First-principles data

transition-state theory on r2SCAN+rVV10 run on a-SiO2 with an OH site density of 4.1 sites/nm², reaction [C2H2N3]* + MoCl5 → Cl* + [C2H2N3]MoCl4 at a full inhibitor layer of 1,2,4-triazole (bound by triazole + OH* → C2H2N3* + H2O; 3.4 per nm²), 1.45 nm² supercell, gas pressure 10 Pa (remark: not checked against measurements; one patch of a glass that a learned potential made; the slab has a lower form; with estimated vibrations) finished: Arrhenius activation energy of the reaction from the adsorbed state (400 °C) = 1.39 eV, log10 of the prefactor of the reaction from the adsorbed state in s⁻¹ (400 °C) = 13.2, log10 of the rate constant of the reaction from the adsorbed state in s⁻¹ (400 °C) = 2.8, log10 of the reverse rate constant in s⁻¹ (400 °C) = 10.2, log10 of the reaction probability per collision (400 °C) = -5.0
HSE06-D3(BJ)//r2SCAN+rVV10 run on amorphous Si3N4 surface with 4.3 F/nm² and 4.3 NH/nm², etch step (*N)SiF3 + HF(g) + NH3(g) → *NH + NH3(g) + SiF4(g) (HF breaking the last Si-N back bond, with NH3 as the proton's relay; once the site has reacted with 2 HF), initial d(Si-F) = 1.57, 1.58, 1.58 Å and d(Si-N) = 1.67 Å at the reacting Si, 1.67 Å bond broken, cell area 1.16 nm² (remark: not checked against measurements; one patch of a glass that a learned potential made; one site of one small amorphous model; the surface is metastable, as it has a lower form) finished: co-adsorption energy of both molecules before reaction (negative if bound) = -1.24 eV